First-principles data

compound, space group, functional, volume per atom [Å^3/atom]
As2 Ge2 S1 Te4, Cm, PBE, 29.0
Cl5 Rb3 Zn1, I4/mcm, PBEsol, 29.7